* α-aluminum oxide (No. 167), Al-site P, charge -1, spin 1/2, about C3 symmetry, nucleus: O with 3 Al at 1.84 to 1.94 Å and 1 P at 1.88 Å, 1.88 Å from the atom with the most spin, mean of 3 alike: PBEsol on HSE06 geometries ¹⁷O Fermi contact term 2.09 MHz, ¹⁷O anisotropic hfi parameter (A∥ − a)/2 -6.23 MHz, C_Q(¹⁷O) 1.84 MHz, spin density integrated over the atom's Voronoi cell 0.040 electrons
* quartz (silica) (No. 154), Mg–C complex (Mg(Si)–C(O)), charge -1, spin 1/2, about C1 symmetry, nucleus: O with 2 Si at 1.60 to 1.65 Å, 2.83 Å from the atom with the most spin: r2SCAN on HSE06 geometries (remark: in a test radical the isotropic part was over 25% off the all-electron value) ¹⁷O Fermi contact term -6.00 MHz, ¹⁷O anisotropic hfi parameter (A∥ − a)/2 -1.55 MHz
* monoclinic hafnia (No. 14), Hf-site Al, charge 0, spin 1/2, about C1 symmetry, nucleus: O with 3 Hf at 2.04 to 2.17 Å, 2.74 Å from the atom with the most spin: PBEsol on HSE06 geometries (remark: a lower, rearranged state exists) ¹⁷O Fermi contact term -6.56 MHz, ¹⁷O anisotropic hfi parameter (A∥ − a)/2 -10.7 MHz, C_Q(¹⁷O) 1.03 MHz, spin density integrated over the atom's Voronoi cell 0.068 electrons